| Crystal | Symmetry | System | Theory | Remark | Net p spin on the atom (in its PAW sphere) [electrons] |
|---|---|---|---|---|---|
| wurtzite aluminum nitride | - | vacancy–Ga complex (V_N–Ga_Al), charge -2, spin 1/2, about Cs symmetry, nucleus: N with 4 Al at 1.86 to 1.94 Å, 3.55 Å from the atom with the most spin, mean of 2 alike | HSE06 | - | 0.029 |
| monoclinic hafnium oxide | No. 14 | Sn–Sn complex (Sn_Hf–Sn_Hf), charge -1, spin 1/2, about C1 symmetry, nucleus: O with 2 Sn at 2.05 to 2.43 Å and 2 Hf at 2.16 to 2.22 Å, 2.43 Å from the atom with the most spin | HSE06 | this charge is never the stable one | 0.024 |
| quartz (silica) | No. 154 | Zr–S complex (Zr_Si–S_O), charge +3, spin 1/2, about C1 symmetry, nucleus: O with 1 S at 1.58 Å and 1 Si at 1.74 Å, 1.58 Å from the atom with the most spin | HSE06 | - | 0.141 |